Co2MoW in Cmmm was studied in WC, where its electronic density of states near the Fermi level (within about 0.2 eV) equals 0.648 states/eV per atom. Within r2SCAN+SOC, Sn2GeSi2 in R-3m (+1.6% (0001) biaxial strain, out-of-plane dimension fixed) is found to have an electronic density of states near the Fermi level (within about 0.2 eV) of 0.076 states/eV per atom, a ΔE vs. the undeformed cell of 5.725 meV per atom and a mean in-plane normal stress in the tension-positive convention of 2.179 GPa. Within HISS, Cr2Ti2C3 in C2/m is found to have an electronic density of states near the Fermi level (within about 0.2 eV) of 0.410 states/eV per atom. Pb7Si in R3m was studied in mBEEF, where its electronic density of states near the Fermi level (within about 0.2 eV) equals 0.263 states/eV per atom. PdNiVTi5 in Pmm2 (ε_biax = +3% in the (100) plane) was studied in DFT-PBEsol, where its electronic density of states near the Fermi level (within about 0.2 eV) equals 1.180 states/eV per atom, its ΔE vs. the undeformed cell equals 22.05 meV per atom and its mean in-plane normal stress in the tension-positive convention equals 7.506 GPa. Sr2AuAl in R3m was studied in r2SCAN+rVV10, where its electronic density of states near the Fermi level (within about 0.2 eV) equals 0.801 states/eV per atom and its average vF equals 3.957 10⁵ m/s. In3Pd2Mg in P6/mmm was studied in DFT-r2SCAN, where its electronic density of states near the Fermi level (within about 0.2 eV) equals 0.343 states/eV per atom. Al2Cu5Au in I4/mmm was studied in DFT-HSE06, where its electronic density of states near the Fermi level (within about 0.2 eV) equals 0.254 states/eV per atom.